First-principles data

We ran CHGNet 0.3.0 (machine-learned potential) on Gd2BiO2 (space group I4/mmm) (-2% biaxial strain in the (001) plane) and found that its total energy per atom referenced to zero strain is 9.171 meV/atom and its average in-plane normal stress (+ tensile, − compressive) is -3.510 GPa.

We ran DFT (PBEsol) on rock-salt calcium monotelluride (space group Fm-3m, cubic) (under biaxial strain of +1.5% in the (110) plane) and found that its total energy per atom referenced to zero strain is 3.405 meV/atom and its average in-plane normal stress (+ tensile, − compressive) is 1.150 GPa.

We ran rVV10 on α-SnO (space group P4/nmm) (-3% uniaxial strain along [110]) and found that its total energy per atom referenced to zero strain is 8.371 meV/atom and its uniaxial stress (+ tensile, − compressive) is -4.810 GPa.

When epsilon-indium sulphide (under biaxial strain of -0.5% in the (10-10) plane) is calculated with r2SCAN+D4, the total energy per atom referenced to zero strain is 0.461 meV/atom and the average in-plane normal stress (+ tensile, − compressive) is -0.602 GPa.

We ran rev-vdW-DF2 on orthorhombic carborundum (space group Cmmm, orthorhombic) (sheared by +4.5% between the [010] and [100] axes) and found that its total energy per atom referenced to zero strain is 1.122 meV/atom and its shear stress τ is 0.577 GPa.

When wurtzite BeO (space group P63mc) (-2% biaxial strain in the (10-10) plane) is calculated with DFT (PBEsol), the total energy per atom referenced to zero strain is 9.079 meV/atom and the average in-plane normal stress (+ tensile, − compressive) is -10.43 GPa.

We ran r2SCAN meta-GGA on monoclinic ordered AgGaS$_{0.5}$Se$_{1.5}$ (space group C2, monoclinic) (under biaxial strain of +1.6% in the (001) plane) and found that its total energy per atom referenced to zero strain is 2.897 meV/atom and its average in-plane normal stress (+ tensile, − compressive) is 1.231 GPa.

We ran PET-OMAD-S (machine-learned potential) on tetragonal Ti$_{4}$Pt$_{4}$In$_{2}$BiSb (space group I-4, tetragonal) (+3% uniaxial deformation along [110]) and found that its total energy per atom referenced to zero strain is 8.464 meV/atom and its uniaxial stress (+ tensile, − compressive) is 4.705 GPa.

When rhombohedral Pb$_{3}$Sn$_{2}$S$_{2}$Se$_{3}$ (space group R3m, rhombohedral) (under biaxial strain of -0.5% in the (11-20) plane) is calculated with r2SCAN meta-GGA, the total energy per atom referenced to zero strain is 0.271 meV/atom and the average in-plane normal stress (+ tensile, − compressive) is -0.072 GPa.

When gamma-germanium(IV) nitride (space group Fd-3m, cubic) (+3% uniaxial deformation along [111]) is calculated with r2SCAN+D3(BJ)-ATM, the total energy per atom referenced to zero strain is 14.80 meV/atom and the uniaxial stress (+ tensile, − compressive) is 15.82 GPa.

We ran WC on trigonal ordered GaP$_{0.5}$As$_{0.5}$ (space group P3m1, trigonal) (under biaxial strain of -0.5% in the (0001) plane) and found that its total energy per atom referenced to zero strain is 0.645 meV/atom and its average in-plane normal stress (+ tensile, − compressive) is -0.921 GPa.

When wurtzite aluminium antimonide (space group P6$_{3}$mc, hexagonal) (under biaxial strain of +1.5% in the (0001) plane) is calculated with PET-OMAD-S (machine-learned potential), the total energy per atom referenced to zero strain is 4.590 meV/atom and the average in-plane normal stress (+ tensile, − compressive) is 1.679 GPa.